Calculated properties

optB88-vdW run on PH2F3 (space group #63), under 2 GPa finished: atomic volume = 10 Å³/atom
DFT (PBEsol) run on RbBrF (space group #139) finished: electron effective mass m* = 1.01 m₀
PBEsol+D3(BJ) run on MgZnCd2TeSe3 (space group #8) (remark: doubtful: it includes the strain energy of another functional's geometry) finished: enthalpy of formation = -0.6 eV/atom
DFT (PBEsol) run on GaAl2BN4 (space group #82) finished: atomic volume = 9 Å³/atom
r2SCAN meta-GGA run on Sr2Ru4Si2AsP (space group #38) (remark: without LO-TO splitting) finished: highest Γ-point phonon frequency = 404 cm^-1
r2SCAN meta-GGA run on Au2Ga2Te3Se (space group #5) finished: lattice parameter a = 13.45 Å, lattice constant b = 6.194 Å, c lattice constant = 6.165 Å, density = 7.208 g/cm³, mean nearest-neighbour distance = 2.584 Å, β (conventional cell) = 116.8 deg
HSE06 hybrid DFT run on Sn2Ge3Si3 (space group #35) (remark: doubtful) finished: theoretical bandgap energy = 0.3 eV
r2SCAN meta-GGA run on Sc4Ti4Si3Ge (space group #107) finished: density = 4.013 g/cm³, mean nearest-neighbour distance = 2.732 Å, lattice parameter a = 5.498 Å, c lattice constant = 14.46 Å, mean interatomic distance between silicon and its 9 nearest neighbouring atoms = 2.767 Å, mean interatomic distance between germanium and its 9 nearest neighbouring atoms = 2.781 Å
PBEsol+DMFT run on TiO2 (titanium oxide) (space group #62) finished: largest local d moment surviving at long times in the paramagnet = 0.000 Bohr magnetons, largest instantaneous d-shell magnetic moment = 1.163 Bohr magnetons
HSE06 hybrid DFT run on Ga4SnSb2Se (space group #121) finished: theoretical bandgap energy = 0.6 eV
PET-OMAD-S (machine-learned potential) run on CdAs2 (space group I4122), at 1.5 GPa finished: bulk modulus K = 48 GPa
GW (G0W0 from HSE06) run on Ag2InBS4 (space group I-4), +3% biaxial strain in the (001) plane finished: theoretical bandgap energy = 2.5 eV
HSE06 hybrid DFT run on Cu2In (space group Cmcm), +0.5% biaxial strain in the (001) plane finished: theoretical bandgap energy = 0.0 eV
r²SCAN+D3(BJ) run on HfZrSe3Te (space group #156), [1-100] axis strained uniaxially by -2.25% finished: ⟨ε⊥⟩ = 0.453 %
DFT (PBEsol) run on Sc2SiS (space group #166) finished: C13 = 70.13 GPa, C33 = 153.3 GPa, C44 = 80.54 GPa, Poisson's ratio (Hill) = 0.317, polycrystalline longitudinal sound velocity = 6.443 km s⁻¹, transverse acoustic velocity vT in polycrystalline form = 3.335 km s⁻¹
SCAN0 run on GaAlAsSb (space group Pmc21), +0.5% biaxial strain in the (100) plane finished: theoretical minimum direct energy gap = 1.627 eV, ΔE vs. the undeformed cell = 0.339 meV atom⁻¹, average of the two in-plane principal stresses (tension taken as positive) = 0.727 GPa
r2SCAN meta-GGA run on B3N2As (space group C222) finished: wavenumber of the lowest-lying optical phonon at the Brillouin zone centre (negative if imaginary) = 250.6 cm^-1, average lattice thermal conductivity at 300 K = 23.77 W/(m K), direction-averaged lattice contribution to the thermal conductivity at 300 K with every element isotopically pure = 23.96 W/(m K)
r2SCAN meta-GGA run on Zn2PBr (space group P-4m2) (remark: doubtful) finished: hole effective mass mh* harmonically averaged over directions = 0.494 m₀
r2SCAN meta-GGA run on LaCdGa2Al intermetallic (space group #119) finished: bulk resistivity at room temperature = 38 μΩ-cm
r2SCAN meta-GGA run on CdCN2 (space group #166) (remark: doubtful: two programs disagree under PBEsol) finished: κL (⊥ c, 300 K) = 6.425 W/(m K)
DFT (PBEsol) run on chalcopyrite CuBS2, [110] axis strained uniaxially by -0.5% finished: wavenumber of the lowest-lying optical phonon at the Brillouin zone centre (negative if imaginary) = 103.5 cm^-1, mean electronic dielectric constant ε∞ = 8.679, zero-frequency electronic refractive index (directional average) = 2.946
DFT (PBEsol) run on LuHf2Ir3Co3In3 (space group Imm2) (remark: not the ground state) finished: density of states within about 0.4 eV of the Fermi energy = 0.458 states/eV per atom, spin polarisation in the vicinity of the Fermi level = 29.06 %, frequency of the highest optical mode at Γ in the computed cell = 206.4 cm^-1, largest single-site spin moment (m_max) = 0.784 Bohr magnetons, enthalpy of mixing ΔH_mix from the F-43m end members LuIrCoIn and HfIrCoIn = -11.13 meV atom⁻¹
HSE06 hybrid DFT run on SrPbCu4O4 (strontium lead copper oxide) (space group #119) (remark: doubtful: the cell and its end members may not have kept one structure) finished: enthalpy of mixing ΔH_mix from the I41/amd end members SrCu2O2 and PbCu2O2 = -9.177 meV atom⁻¹
PET-OMAD-S (machine-learned potential) run on Mg4GeSe3S2 (space group Cm) finished: enthalpy of formation = -1.1 eV/atom